Simulation summary

crystal, space group, theory, remark, result
SrPbZn2O2S2, "P3m1, trigonal", DFT (r2SCAN), -, electron band mass 0.33 m0
KLi4Pd3F12, "Im-3, cubic", DFT (r2SCAN), -, ΔHf -2.32 eV per atom
YSc2Ga4, "I4/mmm, tetragonal", DFT (r2SCAN), -, volume-normalised absorption cross-section of a small spherical particle in water over 400–700 nm 17 μm²/μm³; volume-normalised absorption cross-section of a small spherical particle in water over 700–1350 nm 6.3 μm²/μm³
Ca2Pt9Ga6, "P6/mmm, hexagonal", DFT (r2SCAN), -, reflectance at a wavelength of 450 nm 62 %; reflectance at a wavelength of 550 nm 65 %; reflectance at a wavelength of 633 nm 68 %; reflectance at a wavelength of 650 nm 68 %
CaPd(CO3)2, R-3, DFT (r2SCAN), -, Néel temperature 27 K; T_MFA 45 K; paramagnetic Curie temperature θp 42 K; magnon bandwidth 17 meV; maximum magnon propagation speed 1.0 km/s; magnon velocity (minimum) 0.27 km/s
LaCu2In5, "Immm, orthorhombic", DFT (r2SCAN), -, mean Bader atomic volume of lanthanum 26.0 Å^3; mean Bader atomic volume of copper 17.4 Å^3; mean Bader atomic volume of indium 23.6 Å^3
PdCu4Al5, "P4/mmm, tetragonal", DFT (r2SCAN), -, ρλ along the worst axis 20.4 ×10⁻¹⁶ Ω m²
NaHg2OsO4, "I-4m2, tetragonal", r2SCAN+rVV10, -, ⟨q_Bader⟩(Na) 0.90 e; ⟨q_Bader⟩(Hg) 0.05 e; ⟨q_Bader⟩(Os) 2.60 e; ⟨q_Bader⟩(O) -0.90 e
BaAuSn2, "Cmcm, orthorhombic", DFT (r2SCAN), -, Fermi-level density of states 0.35 per eV per atom
V4SiC2P, "P-6m2, hexagonal", DFT (r2SCAN), -, Fermi-level DOS projected onto V 3d orbitals (per eV per V atom) 0.93; Fermi-level DOS projected onto Si 3p orbitals (per eV per Si atom) 0.26; Fermi-level DOS projected onto C 2p orbitals (per eV per C atom) 0.092; Fermi-level DOS projected onto P 3p orbitals (per eV per P atom) 0.13
SrCoIrGe2, "I-4m2, tetragonal", hybrid DFT (HSE06), -, calculated band gap 0.00 eV
K2ScCrO4, P2/m, r2SCAN+U, -, mean Bader atomic volume of potassium 16.1 Å^3; mean Bader atomic volume of scandium 8.4 Å^3; mean Bader atomic volume of chromium 8.4 Å^3; mean Bader atomic volume of oxygen 13.4 Å^3
Tl4SmY3S8, R-3m, hybrid DFT (HSE06), 4f levels left out, calculated band gap 2.03 eV
LiTlThCl6, "P-31c, trigonal", r2SCAN+rVV10, -, Cl 3p PDOS per atom integrated over occupied states 5.4; VBM-referenced center of mass of the occupied Cl 3p partial DOS -1.92 eV
K2Ag(CO3)2, "C2/m, monoclinic", DFT (r2SCAN), -, volume 14.3 Å³ per atom
CsAg2NbCl8, P-1, r2SCAN+rVV10 shifted to the HSE06 gap, -, refractive index at 589 nm in a direction 39° from the b axis 1.88; refractive index at 589 nm in a direction 51° from the b axis 2.08; refractive index at 589 nm in a direction 24° from the a axis 2.50